DFT results

| compound | space group | functional | calculated smallest direct gap [eV] |
|---|---|---|---|
| Na3Li3CdBr8 | C2/m, #12 | HSE06@PBE | 4.503 |